Simulation summary

| compound | space group | system | functional | remark | result |
|---|---|---|---|---|---|
| oxygen vacancy near the a-SiO₂/a-InGaZnO₄ interface (model 2) | - | 1.8 Å into the amorphous SiO2 from interface 1, total charge 0, reaction: Si-Si + H2O → Si-OH + H-Si | RPBE | one path at one site in one model; the bonds that change differ from those named; may include a change elsewhere in the stack; not checked against measurements | reaction energy (final less initial state) -1.40 eV |
| an interstitial N2 molecule in amorphous In-Zn oxide (In:Zn = 1:1) | - | mean over sites beside voids, Fermi level at the conduction band minimum, against N2 gas | DD-PBE0 | a learned potential made the glass; not checked against measurements; without dispersion | formation energy (charge 0) 1.75 eV |
| InGaZnO₄ (amorphous, low density, 5.53 g/cm³) | - | O atom (bonded to 1 In, 1 Ga and 2 Zn; 2.81 Å from the defect) at interstitial H (charge -1; as H on metal; nearest metals Zn at 1.6 Å, Zn at 1.7 Å, Zn at 2.5 Å, Zn at 2.9 Å and Zn at 3.1 Å) | LAK on r2SCAN geometries | such values missed their lab check; a learned potential made the glass; usually not the lowest form at this charge; includes a lasting rearrangement of the glass | quadrupole coupling C_Q of ¹⁷O 3.49 MHz |
| GaAs:Ge (F-43m, N_Ge = 6.9×10²⁰ cm⁻³, 3.12% of As sites) | - | regularly spaced neutral dopants, constrained to the pristine r2SCAN cell, no SO coupling | LAK on r2SCAN geometries | the same calculation in HSE06 missed its lab check | calculated change in the band gap (undoped host with as many holes in jellium) 0.000 eV; rise of the absorption edge (undoped host with as many holes in jellium) 0.414 eV; optical effective mass (undoped host with as many holes in jellium) 0.427 m_e; unscreened plasma energy (undoped host with as many holes in jellium) 1.49 eV |
| an adlayer of atomic Cl on Al/Sc-terminated Al3Sc(111) | - | 1.16 nm² cell | rev-vdW-DF2 | not checked against measurements; the surface itself rearranges | mean formation energy per adsorbate (11.2 per nm², against Cl2(g)) -2.12 eV |
| Co_4/m-HfO₂(1̄11) (clean surface) | - | putative global minimum, unreacted with the surface | r2SCAN+rVV10 | this method missed its lab check; rests on an intact structure that is metastable against reacting with the surface | binding energy per atom against isolated adatoms (positive if bound) 0.99 eV; energy to detach one atom as an isolated adatom 1.24 eV |
| V_O defect in the Ti₃AlC(001)–m-HfO₂(001)–Ti₃AlC(001) sandwich | - | within the monoclinic HfO₂ layer, d = 8.7 Å from the electrode's outermost plane, interface 1, 3 Hf neighbours, 7.5×10¹³ cm^-2 | DFT-HSE06 | one site in one model; includes a false magnetism of the electrode; far spins add noise; not checked against measurements | formation energy at the electrode's Fermi level (against O2 molecules) 6.58 eV; scavenging energy to move this site's O into the electrode (negative if favourable) (between the electrode's inner atoms) 2.59 eV; scavenging energy to move this site's O into the electrode (negative if favourable) (in a vacancy of C that the electrode already has) 1.32 eV; energy to move this site's O to the nearer interface (negative if favourable) 1.22 eV |
| orthorhombic (Pca2_1) Hf₀.₅Zr₀.₅O₂(001) ferroelectric capacitor with Mo(110) electrodes at zero bias | - | 8 cation planes thick, ordered alloy, bcc Mo strained to fit the film, abrupt single-domain model, polarization counted from cubic fluorite, with 1/2 H added for each outermost cation at its top interface, at the bottom electrode | PBEsol on r2SCAN+rVV10 geometries | the same calculation in r2SCAN+rVV10 missed its lab check; includes any change in the interface's bonding | change in the electron barrier on polarization switching (pointing away from the electrode minus toward it) 0.28 eV |
| adlayer of RuCp on Ru(10-15) | - | periodic surface cell of 1.35 square nanometres | rev-vdW-DF2 | at best metastable in rev-vdW-DF2 | work function (3.7 per nm²) 3.74 eV; mean Bader charge per adsorbate (3.7 per nm²) -0.10 e |
| wurtzite ZnO | - | substitutional As on the O site, neutral defect, S = 1/2, concentration 1 × 10²⁰ cm⁻³, directionally averaged | HSE06 (partly with r2SCAN force constants) + T-matrix and Boltzmann transport | the same calculation in r2SCAN missed its lab check; leaves out scattering by the defect's spin or reorientation | reduction of the lattice thermal conductivity at 300 K 54 %; added thermal resistivity at 300 K 22 m K/kW |
| Ce-doped tetragonal Hf₀.₅Zr₀.₅O₂ (P42/nmc) with 18.8% of the cation sites substituted | - | σ = 0, single SQS configuration, Hf₁₃Zr₁₃Ce₆O₆₄ | r2SCAN+rVV10 | the tetragonal cell is distorted, and is tetragonal only on average | density 8.022 g/cm³; effective polar phonon frequency 248 cm-1 |
| dissociative electron attachment to gas-phase SiH₂Br yielding SiH₂⁻ + Br | - | - | CCSD(T)//ωB97X-D3(BJ) | not checked against measurements | thermochemical threshold energy at 0 K 1.86 eV |
| amorphous In-Ga-Zn oxide (In:Ga:Zn = 5:1:6) | - | O atom (bonded to 1 In and 3 Zn; 2.63 Å from the defect) at an O vacancy (charge +2; the missing O was bonded to 1 In and 3 Zn; nearest metals Zn at 2.0 Å, In at 2.3 Å, Zn at 2.4 Å, Zn at 2.5 Å and In at 3.6 Å) | LAK on r2SCAN geometries | such values missed their lab check; a learned potential made the glass | quadrupole coupling C_Q of ¹⁷O -3.28 MHz |
| C-doped tetragonal Hf₀.₅Zr₀.₅O₂ (P42/nmc) with 3.12% of the cation sites substituted | - | σ = 0, single SQS configuration, Zr₁₆Hf₁₅CO₆₄ | DFT-r2SCAN | the same calculation in r2SCAN+rVV10 missed its lab check; the tetragonal cell is distorted, and is tetragonal only on average | energy relative to the polar Pca21 phase 38.4 meV per formula unit |
| O3 adsorbed on bare cubic TaN(100), distorted | - | coverage 0.65 per nm², reacted: split into 3 × O (on Ta), 2 O-O bonds opened | rev-vdW-DF2 | the same calculation in r2SCAN+rVV10 missed its lab check; the thin slab distorts; the surface is metastable, as it has a lower form; other products may be lower | reactive adsorption energy from the gas (negative if exothermic) -13.75 eV |
| isolated neutral Ca–Ta atom pair | - | ΔE = E_pair − ΣE_atom, lowest electronic state identified | scalar-relativistic LDA | not checked against measurements; lacks spin-orbit coupling, which matters here | interaction energy (1 Å apart) 136.9 eV; interaction energy (1.1 Å apart) 87.30 eV; interaction energy (1.2 Å apart) 56.19 eV; interaction energy (1.3 Å apart) 36.17 eV; interaction energy (1.4 Å apart) 22.83 eV; interaction energy (1.5 Å apart) 14.10 eV |
| amorphous In-Ga-Zn oxide (In:Ga:Zn = 2:3:1) | - | O atom (bonded to 1 In and 2 Ga at 1.82 to 2.20 Å), defect-free, quenched sample 1 | DFT-r2SCAN | such values missed their lab check; a learned potential made the glass | quadrupole coupling C_Q of ¹⁷O 4.68 MHz; field-gradient asymmetry η 0.73 |
| reaction AlCpI2* → AlCpI* + I* on Al/Rh-terminated RhAl(110) | - | - | r2SCAN+rVV10//rev-vdW-DF2 | the same calculation in rev-vdW-DF2 missed its lab check; the barrier may be far too high, as the path may not begin at the reactant's lowest pose; no saddle, as the path falls straight to the products; further bonds break past the saddle | energy of the proposed path's top above the adsorbed reactant 0.65 eV; energy of the proposed path's top relative to the gas-phase reactant -2.85 eV |
| gaseous Mo(CO)2(CNMe) | - | name: dicarbonyl(methyl isocyanide)molybdenum | ωB97M-V//ωB97X-D3(BJ) | - | Mo 4d share of the orbital emptied by vertical ionization 71 %; N 2p share of the orbital emptied by vertical ionization 10 %; O 2p share of the orbital emptied by vertical ionization 9 %; C 2p share of the orbital emptied by vertical ionization 8 %; root-mean-square radius of the orbital emptied by vertical ionization 1.8 Å |
| In-Ga-O in the amorphous phase (In:Ga at. ratio 1:5) | - | O atom (bonded to 3 Ga; 3.96 Å from the defect) at interstitial H (charge -1; as a hydroxyl; nearest metals Ga at 2.5 Å, In at 2.6 Å, Ga at 2.7 Å, Ga at 3.0 Å and Ga at 3.1 Å) | DFT-r2SCAN | not checked against measurements; a learned potential made the glass; metals trap two of the electrons, and in HSE06 such forms are almost never as stable as charge +1; without the cell's charged background, about 0.2 eV higher per unit of positive charge; with the core hole its sign may differ | initial-state O 1s binding-energy shift (relative to its element's mean in the defect-free film) 0.27 eV; initial-state O 1s binding-energy shift (relative to the same atom without the defect) 0.06 eV |
| gaseous SnCl3(NH2) | - | name: amidotrichlorotin | ωB97M-V//ωB97X-D3(BJ) | - | N 2p share of the orbital emptied by vertical ionization 83 %; Cl 3p share of the orbital emptied by vertical ionization 12 %; root-mean-square radius of the orbital emptied by vertical ionization 1.6 Å |
| monoclinic Hf₀.₅Zr₀.₅O₂, space group P21/c, doped with ytterbium (6.25% of cation sites) and containing 1.56% compensating oxygen vacancies | - | σ = 0, single SQS configuration, Hf₁₅Zr₁₅Yb₂O₆₃ | DFT (LDA) | not checked against measurements | energy relative to the polar Pca21 phase -35.9 meV per formula unit |
| Os (hcp) bicrystal with a (112̄6) symmetric tilt boundary, rotation axis [11̄00] | - | - | DFT-PBEsol | not checked against measurements | work of separation 5.98 J/m² |
| monoclinic ZrO2 | P21/c | B on Zr's site, with the pure elements as reservoirs | r2SCAN with HSE06 band edges | not checked against measurements | formation energy with Fermi level in mid gap 5.62 eV; most stable charge with Fermi level in mid gap -1 e |